Computed values

Ni3 Zn1 [I4/mmm] by DFT (r2SCAN) → reflectance (450 nm) 61 %, reflectance (550 nm) 69 %, reflectance (633 nm) 70 %, reflectance (650 nm) 70 %
Nb4 Ta1 V1 [P-3m1] by DFT (r2SCAN) → interband ε2 (3 eV) 17, interband ε2 (5 eV) 18
Al5 Mn1 [P-62m] by DFT (r2SCAN) → unscreened plasma energy of free electrons 4.11 eV, lowest plasmon 16.95 eV, plasmonic quality −ε1/ε2 at 633 nm 0.37, sunlight absorbed by an opaque piece 29 %, daylight through a 10 nm film 9 %, mean interband ε2 from 800 to 2500 nm 70
Pd1 Zn1 Zr6 [I4/mmm] by DFT (r2SCAN) → volume 20.9 Å³ per atom
Cu2ZrTeSeS [C2/m] by DFT (r2SCAN) → states at Fermi level with spin-orbit coupling 0.05 per eV per atom
C3 Ga1 Nb2 Ti2 [P6₃/mmc] by DFT (r2SCAN) → wavelength (dip in reflectance) 720 nm, reflectance (dip in reflectance) 57 %
Ba1 Ce2 Ni1 S5 [I4/mcm] by r2SCAN shifted to the HSE06 gap → calculated onset above band gap 0.11 eV, onset of direct absorption at 10 per μm 2.24 eV, direct absorption at 589 nm 0.00 per μm, efficiency of an ideal solar cell 0.5 μm thick by direct absorption 12.8 %
As1 Ba2 Mg1 Sb1 [Cmc2₁] by r2SCAN+rVV10 → elastic constant (C44) 19.5 GPa, elastic constant (C55) 27.1 GPa, elastic constant (C66) 24.6 GPa
SrNiIrGe2 [I-4m2] by DFT (r2SCAN) → field gradient Vzz (Sr) -3.78 ×10²¹ V/m², field gradient's asymmetry (Sr) 0.00, quadrupole coupling size (Sr) 27.9 MHz, highest NQR line (Sr) 4.64 MHz, field gradient Vzz (Ni) -2.91 ×10²¹ V/m², field gradient's asymmetry (Ni) 0.00
Au1 Pd1 Sn2 Sr1 [P4/nmm] by DFT (r2SCAN) → resistivity times mean free path along worst axis 23.2 ×10⁻¹⁶ Ω m²
Pd1 Rh5 Sc6 [Immm] by DFT (r2SCAN) → interband ε2 (0.5 eV) 74, interband ε2 (0.75 eV) 37, interband ε2 (1 eV) 25, interband ε2 (1.25 eV) 20, interband ε2 (1.5 eV) 15, interband ε2 (2 eV) 10
La3 S1 Se2 [Immm] by r2SCAN+rVV10 → energy of formation -2.33 eV per atom
CoCr2Te4 [C2/m] by DFT (r2SCAN) → field gradient Vzz (Co) -1.22 ×10²¹ V/m², field gradient's asymmetry (Co) 0.28, quadrupole coupling size (Co) 12.3 MHz, highest NQR line (Co) 2.62 MHz, field gradient Vzz (Cr) 0.31 ×10²¹ V/m², field gradient's asymmetry (Cr) 0.19
Ba1 Mg1 Sn2 Zn1 [I-4m2] by DFT (r2SCAN) → states at Fermi level with spin-orbit coupling 0.17 per eV per atom
La3Ni2Ru4 [P-1] by DFT (r2SCAN) → energy of formation -0.21 eV per atom
Ca6 In2 O1 [Fm-3m] by DFT (r2SCAN) → plasma frequency 2.81 eV, rms Fermi velocity 4.14 ×10⁵ m/s, resistivity times mean free path 29.3 ×10⁻¹⁶ Ω m², spin polarisation of current -60 %
Be1 Ta2 [I4/mcm] by DFT (r2SCAN) → states at the Fermi level 0.58 per eV per atom
K1 Nd3 Te8 [P2₁/c] by r2SCAN+rVV10 shifted to the HSE06 gap (remark: 4f levels left out) → calculated onset above band gap 0.17 eV, onset of direct absorption at 10 per μm 1.14 eV, direct absorption at 589 nm 53 per μm, efficiency of an ideal solar cell 0.5 μm thick by direct absorption 25.3 %
As4 Ir3 La2 Pd1 [P-4m2] by DFT (r2SCAN) → wavelength (dip in reflectance) 510 nm, reflectance (dip in reflectance) 36 %
Li3 Mg2 O6 U1 [C2/m] by hybrid DFT (HSE06) → sizes of the largest moments within atomic spheres (U) 0.87 μB
ZrTaSi [Pnma] by DFT (r2SCAN) → resistivity times mean free path along worst axis 29.5 ×10⁻¹⁶ Ω m²
Al16 Co3 Sc4 [P4/mmm] by DFT (r2SCAN) → field gradient Vzz (Sc) 1.09 ×10²¹ V/m², field gradient's asymmetry (Sc) 0.71, quadrupole coupling size (Sc) 5.80 MHz, highest NQR line (Sc) 1.18 MHz
Cu1 Mn2 O24 P6 V3 [P1] by r2SCAN+U → largest spin moment within a sphere 4.32 μB
K5PuF9 [Cmc21] by r2SCAN+U → nearest neighbours (Pu–F) 2.24 Å, nearest neighbours (K–F) 2.57 Å
C11H13NO [P21] by r2SCAN+rVV10 → volume 8.5 Å³ per atom
gadolinium disulfide (GdS₂) [P2₁/c] by DFT (r2SCAN) → mean Bader basin volume (Gd) 16.0 Å³, mean Bader basin volume (S) 23.1 Å³
N3 Ta1 Zn2 [Cmc2₁] by r2SCAN with spin–orbit coupling → valence spin splitting 24 meV, conduction spin splitting 2 meV, conduction spin splitting coefficient α 0.09 eV Å
Al3 Hf3 Ni1 Pd2 [P-62m] by DFT (r2SCAN) → permittivity at 633 nm (ε1) 4.2, permittivity at 633 nm (ε2) 26
La2CuZn4Ge3 [P-4m2] by DFT (r2SCAN) → reflectance (450 nm) 52 %, reflectance (550 nm) 54 %, reflectance (633 nm) 54 %, reflectance (650 nm) 54 %
Mg5Hf3 [P4/mmm] by DFT (r2SCAN) → unscreened plasma energy of free electrons 4.02 eV, least unscreened plasma energy over polarisations 3.20 eV, lowest plasmon 13.38 eV, plasmonic quality −ε1/ε2 at 633 nm 1.2, sunlight absorbed by an opaque piece 25 %, daylight through a 10 nm film 20 %
Ce3 K4 Pm1 S8 [R-3m] by r2SCAN+rVV10 → nearest neighbours (Pm–S) 2.85 Å, nearest neighbours (Ce–S) 2.87 Å, nearest neighbours (K–S) 3.21 Å
Cu2 K3 O4 [Cmcm] by hybrid DFT (HSE06) → calculated band gap 2.14 eV